DFT results

Crystal	Symmetry	System	Functional	Energy of substitution [eV]
barium indium oxide (Ba₂In₂O₅)	Ima2, #46	Pb_{In} center (6-fold site), sublattice concentration 1/8	r2SCAN+rVV10	2.43
TiNbCN	I4₁md, #109	Mo_{Nb} center, sublattice concentration 1/8	DFT (PBEsol)	1.48
fergusonite lanthanum orthoniobate	-	P_{O} center (site 2 of 2), sublattice concentration 1/16	DFT (PBEsol)	6.76
θ-tantalum(III) nitride	-	K_{Ta} center, sublattice concentration 1/18	DFT (PBEsol)	7.13